Computed values

crystal  space group  theory  remark  energy of formation [eV per atom]
Pb3CdSeTe3  No. 8  r2SCAN+SOC  doubtful: it includes the strain energy of another functional's geometry  -0.4
beta-B3Si  -  GGA-PBEsol  -  0.0